monoclinic W2MoSi6 (space group C2/m) by SevenNet-l3i5 (machine-learned potential) => lowest optical phonon at the zone centre (negative if imaginary) 102.3 cm⁻¹
tetragonal ordered Sc0.5In0.5N (space group P4/mmm), +1.2% strain applied along the [110] axis by r2SCAN meta-GGA => volume 12 Å³/atom
tetragonal Pb3Hf2TiO9 (space group P4/mmm), P = 12 GPa by r²SCANh => computed smallest direct gap 2.777 eV
rhombohedral Sc2InGaSe6 (space group R3), (0001) plane strained biaxially by +3%, remaining dimensions unchanged by DFT (PBEsol) => energy relative to the unstrained cell 19.80 meV/atom, mean in-plane stress, positive in tension 4.312 GPa
LaVSe2Te2 (space group P-6m2) by DFT-LDA => magnetic moment 0.3 μB/atom
tetragonal ordered Sn0.5Si0.5C (space group P-4m2) by DFT (PBEsol) => volume 13 Å³/atom
trigonal SnSi5C6 (space group P3m1), biaxial ε_∥ = -0.8%, (0001) plane by DFT (PBE) => strain normal to the (0001) plane 0.180 %
orthorhombic YScAlN3 (space group Amm2), P = 12 GPa by MACE-MPA-0 (machine-learned potential) => volume 11 Å³/atom
tetragonal NaPb5 (space group P-42_1m) by r2SCAN meta-GGA => volume 33 Å³/atom
orthorhombic Ta3CS2 (space group Amm2) by r²SCAN+rVV10 => density of states within about 0.4 eV of the Fermi level 0.448 states/eV per atom
MnPt6Ni5 (space group P4/mmm), +1% biaxial strain in the (001) plane by PET-OMat-S (machine-learned potential) => volume 13 Å³/atom
ordered InSe0.5S0.5, 2D slab, in-plane uniaxial ε = +4%, ⊥ shortest lattice translation by PBE0@PBE => electron affinity 4.0 eV
rhombohedral AlBAs2 (space group R3m) by HSEsol => computed smallest direct gap 1.298 eV
As2Te3, sheet by DFT (PBEsol) => computed smallest direct gap 0.821 eV
GaBiTe4 (space group P2/m) by PBE+D3(BJ) => formation energy 0.0 eV/atom
orthorhombic ZrSbH3 (space group Cmcm) by PW91 => computed band gap 0.0 eV